{"compound": "amorphous ternary oxide containing gallium and zinc in a mole ratio of 2 to 1", "system": "Ga atom (neighbours O at 1.85, 1.92, 1.93, 1.93 and 2.07 Å; nearest metal Ga at 2.88 Å; 2.37 Å from the defect) at interstitial H (charge +1; as a hydroxyl; nearest metals Zn at 2.4 Å, Ga at 2.4 Å, Ga at 2.5 Å, Zn at 2.6 Å and Ga at 2.7 Å)", "method": "DFT (r2SCAN)", "remark": "not checked against measurements; a learned potential made the glass; without the cell's charged background, about 0.2 eV higher per unit of positive charge; with the core hole its sign may differ", "Ga 1s binding energy shift without final-state effects, relative to the Ga average in the defect-free film [eV]": -0.06, "initial-state gallium 1s core-electron binding energy minus that of the same atom without the defect [eV]": 0.55}
{"compound": "gaseous VCl3(OSiMe3)", "system": "name: trichloro(trimethylsiloxo)vanadium", "method": "r2SCAN-D4//ωB97X-D3(BJ)", "remark": "not checked against measurements", "VIE [eV]": 8.07, "ionization energy (adiabatic) [eV]": 7.75, "vertical EA [eV]": 2.25, "adiabatic electron affinity [eV]": 2.96, "anion vertical detachment energy [eV]": 3.42}
{"compound": "dissociation of adsorbed Zn(C2H5)Cl into adsorbed Zn(C2H5) and Cl on Co(0001)", "method": "harmonic transition-state theory on RPBE//rev-vdW-DF2", "remark": "no saddle, as the path falls straight to the products; a reactant or product has no intact minimum", "log10 kb (s⁻¹ per site, unit coverages) at 300 °C": 0.9}
{"compound": "bare α-Al2O3(0001)", "system": "surface Al atom (bonded to 3 O, and to Cl of the adsorbate; 0.4 Å above the adsorbate-free surface's top heavy atom; Al-O 1.72 to 1.75 Å, Al-adsorbate Cl 2.28 Å; one of 3 alike) beside the adsorbed product of the step SiCl3* → SiCl2* + Cl* (earlier: Si2Cl6 dissociates at its bond to SiCl3; SiCl3 = trichlorosilyl), coverage 0.73 per nm²", "method": "PBEsol ΔSCF on r2SCAN+rVV10 geometries", "remark": "its lab check passed, but had no case like this; the product may have lower forms", "aluminum 2p3/2 core-electron binding energy shift (ΔCEBE) from the same level in the substrate [eV]": -0.16}
{"compound": "one O atom on free-standing monolayer h-BN with a divacancy", "system": "where it lands", "method": "r2SCAN+rVV10", "size of the largest atomic magnetic moment antiparallel to the main moment, integrated over its PAW sphere [μ_B]": 0.62, "largest local magnetic moment (magnitude, within the PAW sphere) [μ_B]": 0.62}
{"compound": "clean (10-10) surface of GaN", "system": "reaction Mg(C5H5)2(g) → MgC5H5* + C5H5* (dissociative adsorption; MgC5H5 goes to the N atom and C5H5 to the Ga atom) at two top atoms that face each other across a trough (bare Ga and bare N), 1.32 nm² slab cell", "method": "ωB97M-V//r2SCAN+rVV10", "remark": "r2SCAN+rVV10 missed its lab check on barriers; a higher saddle may lie on the way; a lower path may exist; crowded by its periodic images; the saddle covers only a later part of the step; the saddle covers only part of the step", "activation energy for the back reaction [eV]": 0.16}
{"compound": "the reaction CH3CH2I* → CH3CHI* + H* on Ru(0001) precovered with 4.9 I per nm²", "system": "1.02 nm² cell", "method": "rev-vdW-DF2", "transition-state C–H bond length for the bond being broken [Å]": 1.52, "abs(ν_imag) at the TS, rigid slab [1/cm]": 963, "net Bader charge of the adsorbate at the transition state [e]": -0.10, "zero-point vibrational energy correction to the forward reaction barrier [eV]": -0.18}
{"compound": "NbAl3 intermetallic", "space_group": "I4/mmm, #139", "system": "boron trapped by the niobium vacancy, B neighbouring 4 Al and 1 Nb, vacancy creation included, B dissolved from rhombohedral α-B, Nb removed to its elemental phase", "method": "r2SCAN+rVV10 on rescaled r2SCAN geometries", "remark": "not checked against measurements; a site further from the vacancy may bind it more", "solution energy without ZPE correction [eV]": 4.73}
{"compound": "zinc-blende GaP", "space_group": "F-43m, #216", "system": "nickel replacing gallium, overall spin moment 2 μB when the defect charge is -1, 1 μB when it is -2", "method": "hybrid DFT (HSE06)", "remark": "such barriers missed their lab check, and real ones can be far lower", "classical thermal barrier for electron capture from the 1D configuration-coordinate model, starting charge state -1 [eV]": 0.47, "electron capture barrier from Marcus theory (initial charge state -1) [eV]": 0.32}
{"compound": "adsorbate-free Mo(110)", "system": "B atom (in B2H5; bonded to 3 H and B, and to 3 Mo of the surface) of the adsorbed product of the step B2H6 → H* + B2H5* (B2H6 dissociates at its B-H bond), adsorption density 0.89 nm⁻²", "method": "RPBE ΔSCF on r2SCAN+rVV10 geometries", "remark": "not checked against measurements; the product may have lower forms", "B 1s binding energy shift with respect to B bound to 4 H and another B in gaseous B2H6 (adsorbate-free surface's work function added) [eV]": -2.81}
{"compound": "unsupported 6-cation-layer (100) slab cleaved from ferroelectric o-ZrO2 (Pca21)", "system": "2 In_Zr (2nd cation layer) + 1 V_O per 1×2 cell, cell area 51 Å², clean slab, polar axis ∥ [001]", "method": "r2SCAN+rVV10", "remark": "not checked against measurements; the k-mesh can miss a band edge", "ionisation energy I for the face near the dopant sites [eV]": 7.76, "ionisation potential of the surface furthest from the dopants [eV]": 7.58, "electron affinity χ on the dopant side [eV]": 3.94, "electron affinity of the far surface [eV]": 3.76, "calculated band-gap energy (counting any surface states) [eV]": 3.8}
{"compound": "Zr adatom on W(211)", "method": "transition-state theory on PBEsol", "remark": "the same calculation in r2SCAN+rVV10 missed its lab check on barriers; the prefactor is assumed, and may be tenfold off", "single-path rate of place exchange between adatom and surface atom at 25 °C [s⁻¹]": 1.1e-25, "single-path rate of place exchange between adatom and surface atom at 100 °C [s⁻¹]": 3.6e-18, "single-path rate of place exchange between adatom and surface atom at 250 °C [s⁻¹]": 1.3e-09, "single-path rate of place exchange between adatom and surface atom at 400 °C [s⁻¹]": 7.3e-05}
{"compound": "O vacancy decorated with 2 H atoms near the amorphous ZrO2/amorphous SiO2 interface", "system": "0.3 Å from interface 1 on the amorphous ZrO2 side", "method": "TASK", "remark": "one site in one model; a metastable level in HSE06; the glass itself may hold the carrier; the same calculation in HSE06 missed its lab check", "ε(+2/+1) − E_VBM, a-ZrO2 [eV]": 3.79, "ε(0/-1) − E_VBM, a-ZrO2 [eV]": 4.19, "ε(-1/-2) − E_VBM, a-ZrO2 [eV]": 4.02}
{"compound": "RuCp2 adsorbed on α-cristobalite SiO2(101) with 4.9 NH2 per nm²", "system": "molecular adsorption, coverage 0.61 nm⁻²", "method": "r2SCAN+rVV10", "remark": "the surface is metastable, as it has a lower form", "closest-contact distance between adsorbate Ru and surface H atoms not bonded to each other [Å]": 3.04, "largest adsorption-induced change in Ru-C bond length [Å]": 0.017}
{"compound": "CaMgSi2O6 in the amorphous state", "system": "one Ar atom, at one cell's bottleneck, in a ring of 2 Mg, 4 Si and 6 O atoms, centred 1.27 Å from the nearest atom of the undisturbed glass, closest contact Ar to O 2.69 Å, at the transition state", "method": "r2SCAN+rVV10", "remark": "a learned potential made the glass; bonds of the glass change; the top is approximate, as no saddle converged", "maximum guest harmonic frequency in the frozen-host approximation [1/cm]": 250, "harmonic wavenumber ν̃ of the 2nd highest guest mode in a rigid glass matrix [1/cm]": 160}
{"compound": "reaction CHCHCHCCHCH* + O* → CHCHCCHCCH* + OH* on the Rh(100) surface", "method": "harmonic transition-state theory on r2SCAN+rVV10//rev-vdW-DF2", "remark": "the same calculation in rev-vdW-DF2 missed its lab check on barriers", "log10(kf/s⁻¹) at 200 °C, per site at unit coverages": -4.0, "log10(kf/s⁻¹) at 300 °C, per site at unit coverages": -1.1, "log10(kf/s⁻¹) at 400 °C, per site at unit coverages": 1.0, "log10 kb (s⁻¹ per site, unit coverages) at 300 °C": -3.9}